Calculated properties

* the gas-phase ion-pair formation e⁻ + SeO2(OH) → SeO2⁺ + OH⁻ + e⁻: ωB97M-V//ωB97X-D3(BJ) (remark: not checked against measurements) thermochemical onset at 0 K 10.90 eV
* Sb-doped SiGe (F-43m, 2.2×10²⁰ cm⁻³, 0.926% of Si sites substituted), atomically ordered alloy, neutral dopants on a regular lattice, r2SCAN cell of the dopant-free crystal, SOC off: DFT (r2SCAN) (remark: not checked against measurements) Fermi level position above the CBM (pristine host, same electron density, compensating jellium) 0.105 eV
* In-Ga-Zn oxide (amorphous, 10:1:1 metal atomic ratio), In atom (neighbours O at 2.11, 2.21, 2.22, 2.34 and 2.46 Å; H at 1.84 Å; nearest metal In at 3.36 Å; 1.84 Å from the defect) at an O vacancy holding two H (charge 0; as two H on metals; the missing O was bonded to 3 In; nearest metals In at 1.7 Å, In at 2.3 Å, In at 2.3 Å, In at 3.1 Å and In at 3.6 Å): HSE06 ΔSCF on r2SCAN geometries (remark: not checked against measurements; a learned potential made the glass) ΔBE(In 3d) relative to the In mean in the defect-free film 0.30 eV
* gas-phase reaction SiHCl3 → SiHCl2 + Cl: a collision-limit estimate on CCSD(T)//PBE0-D3(BJ) with Lindemann falloff (remark: not checked against measurements) log10 of an upper bound on the rate constant in s⁻¹ at 300 °C, in 100 Pa of N2 -25.6